With vdW-DF2, we obtain for a substitutional Si impurity at the C site (Si_C) in V3Zr3C in Fd-3m (1-in-4 replacement) (remark: doubtful: it includes the strain energy of another functional's geometry) a substitution energy of 2.05 eV.
Calculations on a substitutional Zr impurity at the Y site (Zr_Y) in Ga2Co2Y in Cmme (1-in-6 replacement) with r2SCAN+SOC (remark: doubtful: it includes the strain energy of another functional's geometry) yield a substitution energy of 0.62 eV.
With HSE, we obtain for the (010) surface of monoclinic wolframite-type copper(II) tungstate in P2/c (5.5 Å thick layer) (remark: not the ground state) an ionization energy of 8.26 eV.
Calculations on the (110) surface of Al3CuNiCo in P4mm (4.1 Å thick layer) with PBEsol+SOC yield a work function of 4.79 eV.
With DFT-LDA, we obtain for a neutral missing Se atom (V_Se) (site 2 of 6) in ordered Ga0.5Al0.5Te0.25Se0.75 in P3m1 (48-atom simulation cell) a theoretical widest gap near the Fermi level of 0.203 eV and a theoretical gap between filled and empty levels of 0.203 eV.
With r²SCAN, we obtain for a neutral As-on-Ru antisite (As_Ru) in Ru2MnAs in P4/mmm (32-atom cell, μ_i = μ_i(pure element)) a formation energy of 2.23 eV.
Calculations on the (001) surface of TiHf4N4 in I4/m (6.8 Å thick layer) with r²SCAN yield a mean distance to the nearest neighbour of 2.158 Å, a distance between the film's outermost nuclei of 4.689 Å and a shortest distance between two atoms of 2.129 Å.
With r²SCAN, we obtain for the (100) surface of CuBaBSe3 in C2/m (5.1 Å thick layer) an ionization energy of 4.08 eV.
Calculations on a substitutional Cd impurity at the In site (Cd_In) (site 1 of 2) in SnIn3Pd12 in P4/mmm (1-in-6 replacement) with N12 yield a density of states within about 0.4 eV of the Fermi level of 0.741 states/eV per atom.
With GGA-PBEsol, we obtain for Li3Ba3SbBi2 in P-62m an elastic Debye temperature of 184.6 K.
With HSE12s, we obtain for the neutral Cu self-interstitial (Cu_i) in Cu3YP2 in P-1 (24-atom simulation cell) a density of states within about 0.4 eV of the Fermi level of 0.193 states/eV per atom.
Calculations on BaPbCl4 in P4/mmm with GGA-PBEsol (remark: without LO-TO splitting) yield a highest zone-center phonon frequency of 202 cm-1.
Calculations on PbSnLi4S4Se2 in Cm with PBEsol+D3 (remark: doubtful: it includes the strain energy of another functional's geometry) yield an energy of mixing from Li2SnS2Se and Li2PbS2Se in the Cmc21 structure of -0.210 meV/atom.
Calculations on the (100) surface of Pt3Fe2 in Fdd2 (4.6 Å thick layer) with PET-OMat-S (machine-learned potential) yield a surface energy of 1.50 J/m2.
With rev-vdW-DF2, we obtain for GaTaOBr2Cl2 in P1 a formation energy of -1.55 eV/atom.
Calculations on a substitutional Pt impurity at the Sn site (Pt_Sn) in ζ′-SnAu5 (25% Pt doping) with r²SCAN (remark: doubtful) yield a density of states within about 0.4 eV of the Fermi level of 0.348 states/eV per atom.
With TASK, we obtain for a free-standing 2D crystal of Ca2SCl2 in R-3m (3-layer) an ionization energy of 7.55 eV.
Calculations on the (001) surface of Al5Ni2 in C2/c (6.6 Å thick layer) with GGA-PBEsol yield a mean distance to the nearest neighbour of 2.389 Å, a distance between the film's outermost nuclei of 4.910 Å and a shortest distance between two atoms of 2.292 Å.
Calculations on ordered Sr0.5Ca0.5RuPb2O6 in P-1 with AM05 yield a net magnetic moment of 0.14 μB/atom.
With OFR2, we obtain for a substitutional Hf impurity at the W site (Hf_W) in scheelite-type barium tungsten oxide in I41/a (1-in-8 replacement) (remark: doubtful: it includes the strain energy of another functional's geometry) a substitution energy of 2.29 eV.
With DFT-LDA, we obtain for ordered Ag2Mo0.5W0.5O4 in F-43m a theoretical band gap of 1.63 eV.
Calculations on the (11-20) surface of VZrHf2N4 in R3m (6.3 Å thick layer) with r²SCAN yield a surface energy of 2.64 J/m2.
With GGA-PBEsol, we obtain for the (100) surface of Cu2InAlTe4 in I-42m (12.2 Å film) a theoretical smallest direct gap of 0.712 eV.
With r²SCAN, we obtain for ordered Hg0.375Zn0.625S in Pm a lattice constant a of 6.892 Å, a lattice constant b of 3.916 Å and a lattice constant c of 12.93 Å.